1. Si(100)-2×1 with the dangling bond of every dimer atom saturated by one H, etch step (*Si)2(*SiH)Si(NH2) + HF(g) → (*Si)2SiF(NH2) + *SiH2 (HF breaking the Si-Si dimer bond), simulation cell of 1.18 nm²: transition-state theory on HSE06-D3(BJ)//r2SCAN+rVV10 with a ωB97M-V cluster correction (remark: r2SCAN+rVV10 missed its lab check on barriers) log10 reaction rate (s⁻¹ per free site, from gas, 1 Torr, 25 °C) -17.2, log10 reaction rate (s⁻¹ per free site, from gas, 1 Torr, 250 °C) -8.5, log10 reaction rate (s⁻¹ per free site, from gas, 1 Torr, 600 °C) -3.8, log10 of the rate constant in s⁻¹ for reaction from the adsorbed state at 25 °C -14.2, log10 of the rate constant in s⁻¹ for reaction from the adsorbed state at 250 °C -2.3, log10 of the rate constant in s⁻¹ for reaction from the adsorbed state at 600 °C 4.0
2. α-quartz SiO2(0001) with 9.7 F per nm², etch step (*O)SiF3 + HCl(g) → *OH + SiClF3(g) (HCl breaking the last Si-O back bond; once the site has reacted with 1 HF), 1.44 nm² cell: transition-state theory on RPBE//r2SCAN+rVV10 (remark: r2SCAN+rVV10 missed its lab check on barriers; a higher saddle may lie on the way) log10 reaction rate (s⁻¹ per free site, from gas, 1 Torr, 25 °C) -34.9, log10 reaction rate (s⁻¹ per free site, from gas, 1 Torr, 250 °C) -19.2, log10 reaction rate (s⁻¹ per free site, from gas, 1 Torr, 600 °C) -10.7